DFT results

- Cu5Ge (C2/m), (100) in-plane biaxial strain of -3.6%: MS0 DOS near E_F (about ±0.2 eV) 0.294 states/eV per atom
- BaGe6Pt2Sr (Amm2): r²SCAN+SOC volume 21.1 Å^3/atom
- Sr2CaPBi (P4/mmm): PET-OMAD-S (machine-learned potential) stiffness matrix element C44 18.30 GPa, VRH Poisson's ratio 0.223, longitudinal sound velocity v_l (polycrystalline) 3.932 km s⁻¹, polycrystalline transverse sound velocity 2.348 km s⁻¹, elastic Debye temperature θ_D 236.8 K
- CrRaS2 (P4/nmm): DFT-LDA stiffness matrix element C13 18.16 GPa, stiffness matrix element C33 119.4 GPa, stiffness matrix element C44 18.00 GPa, maximum site-projected spin moment 3.126 Bohr magnetons, magnetocrystalline anisotropy energy E_MCA (positive favors an easy axis) 0.166 meV atom⁻¹, MAE per unit volume (positive for easy-axis anisotropy) 1.148 MJ/m³
- HfSiSm (I4/mmm): DFT (PBEsol) formation energy -0.53 eV atom⁻¹
- As2C3Ta5 (R-3m): r2SCAN meta-GGA DOS near E_F (about ±0.2 eV) 0.376 states/eV per atom
- S2Sc3Si (Immm), (001) in-plane biaxial strain of -0.5%: r2SCAN meta-GGA unit cell dimension a 3.721 Å, cell parameter along the b axis 5.274 Å, unit-cell parameter c 11.35 Å, volumetric mass density 3.385 g/cm3, average nearest-neighbour interatomic distance 2.637 Å, shortest center-to-vertex distance in the S coordination polyhedron 2.637 Å
- Cd2ZnS2Te (P3m1), +0.75% uniaxial strain along [1-100]: DFT-LDA volume 24.6 Å^3/atom
- Al2CuNi3 (P3m1): EAM (force field) (remark: doubtful: it relaxed to a cell whose proportions differ from the given one's by over 8%) stiffness matrix element C44 22.84 GPa, VRH Poisson's ratio 0.302, longitudinal sound velocity v_l (polycrystalline) 4.039 km s⁻¹, polycrystalline transverse sound velocity 2.150 km s⁻¹, elastic Debye temperature θ_D 305.9 K
- AsSbU (P4/nmm): DFT (PBEsol) magnetic moment 0.00 Bohr magnetons per atom
- Zr2PbP (P63/mmc): HSE06 hybrid DFT (remark: doubtful: the average over energy may be far from the value at the Fermi level itself, and can even change the other way) DOS near E_F (about ±0.2 eV) 0.561 states/eV per atom
- W3NbS6Te2 (Imm2): rVV10 volume 21.0 Å^3/atom
- CoB (I41/amd), +1% biaxial strain in the (001) plane: r2SCAN meta-GGA unit cell dimension a 2.959 Å, unit-cell parameter c 14.14 Å, volumetric mass density 7.485 g/cm3, average nearest-neighbour interatomic distance 1.916 Å, shortest center-to-vertex distance in the B coordination polyhedron 1.805 Å, maximum first-shell bond length around boron 1.805 Å [experiment: unstrained CoB (Pnma): density = 7.32 g/cm³ (theoretical density)]
- SeSnTe (P3m1): rev-vdW-DF2 formation energy -0.19 eV atom⁻¹
- Ag2Ni2TeO6 (C2/m): DFT (PBEsol) magnetic moment 0.36 Bohr magnetons per atom
- CH7Ga3O (P-1): DD-r²SCANH theoretical direct gap E_g,dir 5.031 eV
- SbTa (P2_13): HSE06 hybrid DFT DOS near E_F (about ±0.2 eV) 0.548 states/eV per atom, Hill shear modulus 73.22 GPa, Hill Young's modulus E_H 190.9 GPa, stiffness matrix element C11 262.5 GPa, stiffness matrix element C12 112.2 GPa, stiffness matrix element C44 71.93 GPa
- AuCuI6K2 (I4/mmm): DFT-LDA (remark: doubtful: it includes the strain energy of another functional's geometry) formation energy -0.87 eV atom⁻¹
- AgHfZr (P4/nmm): PET-MAD-S 1.6 (machine-learned potential) bulk modulus 101 GPa
- AsGa3In3NP4 (P1), (010) in-plane biaxial strain of +0.75%: r²SCAN+D4 volume 21.4 Å^3/atom
- AsIrTe (Pmn2_1): vdW-DF2 volume 23.4 Å^3/atom
- Ca3Mn2N4 (C2/m), ↑↓↑↓ spin stacking of (010) planes: r2SCAN meta-GGA (remark: doubtful: it includes the strain energy of another functional's geometry) E − E_FM (FM-initialized reference) -234.7 meV per Mn atom
- Cd4MnRh2 (P4/mmm): vdW-DF2 (remark: doubtful: it includes the strain energy of another functional's geometry) formation energy 0.00 eV atom⁻¹
- Zr3Rh2Pt (P4/mmm): HSE06 hybrid DFT theoretical band gap 0.00 eV
- Li2Na2O4Rh (C2/m): r2SCAN meta-GGA DOS near E_F (about ±0.2 eV) 0.371 states/eV per atom, spin polarisation near the Fermi level -99.98 %, maximum site-projected spin moment 0.562 Bohr magnetons
- Au2In3Ni2Sn (Pmm2): PET-OMat-S (machine-learned potential) formation energy -0.15 eV atom⁻¹
- Rh7Zn (Fm-3m): HSE06 hybrid DFT (remark: without LO-TO splitting) highest optical phonon frequency at Γ 258 1/cm
- As2F12Zn (P-1): rev-vdW-DF2 formation energy -2.07 eV atom⁻¹
- Al2Ru3Ti2W (P4mm): DFT (PBEsol) (remark: without LO-TO splitting) highest optical phonon frequency at Γ 372 1/cm
- Al2Mo (I4/mmm): HSE06 hybrid DFT theoretical band gap 0.00 eV [experiment: Al2Mo (phase not stated): band gap = 0 eV (metallic, no gap)]
- Ge2LuNi2 (I4/mmm): DFT (PBEsol) volumetric mass density 9.581 g/cm3, average nearest-neighbour interatomic distance 2.462 Å, unit cell dimension a 3.949 Å, unit-cell parameter c 9.728 Å, mean distance d_avg of the 16 nearest atoms from the Lu site 3.090 Å
- sudovikovite (PtSe2), +2.25% (0001) biaxial strain, out-of-plane dimension fixed: DFT-LDA (remark: without LO-TO splitting) highest optical phonon frequency at Γ 213 1/cm